{"formula": "Cr2RuTa3", "sg": "P4/mmm", "xc": "DFT-r2SCAN", "ρλ product along the least favorable axis [×10⁻¹⁶ Ω m²]": 17.2, "degree of spin polarization of the current [%]": -21}
{"formula": "Y3Rh2Ag", "sg": "P4/mmm", "xc": "DFT-r2SCAN", "ρλ product along the least favorable axis [×10⁻¹⁶ Ω m²]": 15.2}
{"formula": "Nb14PtRh", "sg": "Cmmm", "xc": "DFT-r2SCAN", "ρλ product along the least favorable axis [×10⁻¹⁶ Ω m²]": 12.3}
{"formula": "Pd4TiZn3", "sg": "Pmma", "xc": "DFT-r2SCAN", "ρλ product along the least favorable axis [×10⁻¹⁶ Ω m²]": 30.3}
{"formula": "Ca2CoGa6", "sg": "P-3m1", "xc": "DFT-r2SCAN", "ρλ product along the least favorable axis [×10⁻¹⁶ Ω m²]": 21.2}
{"formula": "Ag2InSe4Sr", "sg": "I-42m", "xc": "r2SCAN+rVV10", "ρλ product along the least favorable axis [×10⁻¹⁶ Ω m²]": 737}
{"formula": "Ge2IrRuYb", "sg": "I-4m2", "xc": "DFT-r2SCAN", "ρλ product along the least favorable axis [×10⁻¹⁶ Ω m²]": 21.1, "degree of spin polarization of the current [%]": 40}
{"formula": "Mn2CrSe4", "sg": "P-1", "xc": "DFT-r2SCAN", "ρλ product along the least favorable axis [×10⁻¹⁶ Ω m²]": 241}
{"formula": "Sc5MgNi4", "sg": "P4/mmm", "xc": "DFT-r2SCAN", "ρλ product along the least favorable axis [×10⁻¹⁶ Ω m²]": 11.8}
{"formula": "Ca2NiAl4Si2", "sg": "I4/mmm", "xc": "DFT-r2SCAN", "ρλ product along the least favorable axis [×10⁻¹⁶ Ω m²]": 57.5}
{"formula": "ordered YIn0.25Al0.75", "sg": "P4/mmm", "xc": "DFT-r2SCAN", "ρλ product along the least favorable axis [×10⁻¹⁶ Ω m²]": 52.1}
{"formula": "Cs3F9KMg2", "sg": "P-3m1", "xc": "DFT-r2SCAN", "ρλ product along the least favorable axis [×10⁻¹⁶ Ω m²]": 113, "degree of spin polarization of the current [%]": -100}
{"formula": "PdTiZr", "sg": "I4mm", "xc": "DFT-r2SCAN", "ρλ product along the least favorable axis [×10⁻¹⁶ Ω m²]": 13.9}
{"formula": "Ag2Ba8Pt3", "sg": "C2/m", "xc": "DFT-r2SCAN", "ρλ product along the least favorable axis [×10⁻¹⁶ Ω m²]": 60.8}
{"formula": "Ga4MgSc", "sg": "Immm", "xc": "DFT-r2SCAN", "ρλ product along the least favorable axis [×10⁻¹⁶ Ω m²]": 22.2}
{"formula": "V5Sn", "sg": "Cmmm", "xc": "DFT-r2SCAN", "ρλ product along the least favorable axis [×10⁻¹⁶ Ω m²]": 21.6}